First-principles data

* the reaction CHNH* → HCN* + H* on Si-terminated NbSi2(10-12): harmonic transition-state theory on RPBE//rev-vdW-DF2 (remark: the surface itself rearranges) log10(k_f/s⁻¹) at 200 °C 3.9, log10(k_f/s⁻¹) at 300 °C 5.5, log10(k_f/s⁻¹) at 400 °C 6.7, log10 k_b (s⁻¹ per site, unit coverages) at 300 °C 3.1
* SiH2N(CH3)2* decomposition to N(CH3)2* and SiH2* over the Si-terminated (210) facet of TiSi (lattice parameters ordered b < c < a): harmonic transition-state theory on optB88-vdW//rev-vdW-DF2 (remark: the same calculation in rev-vdW-DF2 missed its lab check on barriers) log10(k_f/s⁻¹) at 200 °C 5.6, log10(k_f/s⁻¹) at 300 °C 7.0, log10(k_f/s⁻¹) at 400 °C 8.0, log10 k_b (s⁻¹ per site, unit coverages) at 300 °C 10.3
* the reaction Mo((CH3)3CN)2(CH3NCH2)(N(CH3)2)* → Mo((CH3)3CN)2(N(CH3)2)* + CH3NCH2* on Mo(111): harmonic transition-state theory on RPBE//rev-vdW-DF2 (remark: the barrier may be too low, as DFT didn't follow the whole path) log10(k_f/s⁻¹) at 200 °C 11.9, log10(k_f/s⁻¹) at 300 °C 12.0, log10(k_f/s⁻¹) at 400 °C 12.1, log10 k_b (s⁻¹ per site, unit coverages) at 300 °C -7.5
* reaction Ru(dmbd)(CO)3* → Ru(CH3C(CH)C(CH2)CH3)(CO)3* + H* on Ru(0001) precovered with 7.5 H per nm², 1.59 nm² cell, dmbd: 2,3-dimethylbutadiene: harmonic transition-state theory on r²SCAN+rVV10//rev-vdW-DF2 (remark: the same calculation in rev-vdW-DF2 missed its lab check on clean surfaces' barriers; a ligand is bound by another atom than usual; DFT didn't follow the whole path; may be too fast, as any rise to the separated fragments isn't counted) log10(k_f/s⁻¹) at 200 °C 11.4, log10(k_f/s⁻¹) at 300 °C 11.8, log10(k_f/s⁻¹) at 400 °C 12.1
* elementary step CH3N(C)CHCH(O)N(CH)CH3* + * → CH3N(C)CH(O)CHN(C)CH3* + H* on Co(0001): harmonic transition-state theory on r²SCAN+rVV10//rev-vdW-DF2 (remark: the same calculation in rev-vdW-DF2 missed its lab check on barriers; its magnetic state may differ from rev-vdW-DF2's) log10(k_f/s⁻¹) at 200 °C 10.2, log10(k_f/s⁻¹) at 300 °C 10.8, log10(k_f/s⁻¹) at 400 °C 11.1, log10 k_b (s⁻¹ per site, unit coverages) at 300 °C 5.8
* reaction Al(C2H5)2(EtCp)* → Al(C2H5)2* + (EtCp)* on Al/Co-terminated CoAl(110): harmonic transition-state theory on r²SCAN+rVV10//rev-vdW-DF2 (remark: the same calculation in rev-vdW-DF2 missed its lab check on barriers; the energy of spin polarization is rev-vdW-DF2's; the slab's lower magnetic state isn't used) log10(k_f/s⁻¹) at 200 °C 7.3, log10(k_f/s⁻¹) at 300 °C 8.6, log10(k_f/s⁻¹) at 400 °C 9.5, log10 k_b (s⁻¹ per site, unit coverages) at 300 °C 8.9, log10 of the reactive sticking coefficient at 300 °C 0.0
* surface decomposition of HCHO* to CH2* + O* on the Si termination of CoSi2(111): harmonic transition-state theory on r²SCAN+rVV10//rev-vdW-DF2 (remark: the same calculation in rev-vdW-DF2 missed its lab check on barriers) log10(k_f/s⁻¹) at 200 °C 7.9, log10(k_f/s⁻¹) at 300 °C 8.8, log10(k_f/s⁻¹) at 400 °C 9.5, log10 k_b (s⁻¹ per site, unit coverages) at 300 °C 3.7, log10 of the reactive sticking coefficient at 300 °C 0.0
* elementary step CH2CNCH* → CHCNCH* + H* at the Al/Ir-terminated (110) surface of IrAl: harmonic transition-state theory on rev-vdW-DF2 (remark: this method missed its lab check on barriers) log10(k_f/s⁻¹) at 200 °C 8.8, log10(k_f/s⁻¹) at 300 °C 9.5, log10(k_f/s⁻¹) at 400 °C 10.0, log10 k_b (s⁻¹ per site, unit coverages) at 300 °C 7.3